With HSE03, we obtain for the (110) face of HfRhPdSn (F-43m) (6.9 Å thick film) (remark: doubtful: it includes the strain energy of another functional's geometry) a γ_surf of 1.37 J/m2.
With r²SCAN, we obtain for Al-site Ni (NiAl) in LiCd2AlSe4 (I-4) (1 out of 5) an a-axis lattice constant of 5.888 Å, a lattice parameter c of 11.81 Å, a mean dopant-site bond length (CN = 4) of 2.348 Å and a volume change per atom of -0.423 %.
With r²SCAN, we obtain for Cu-site Pb (PbCu) in Cu2CdGeS2Se2 (C2) (1 out of 8) an a-axis lattice constant of 12.41 Å, a b lattice parameter of 5.710 Å, a lattice parameter c of 5.645 Å, a mean dopant-site bond length (CN = 4) of 2.836 Å and a volume change per atom of 4.635 %.
Calculations on the (10-10) surface of Li2BaMg2Si2 (R-3m) (5.2 Å film) with BLYP (remark: doubtful: it includes the strain energy of another functional's geometry) yield a γ_surf of 0.84 J/m2.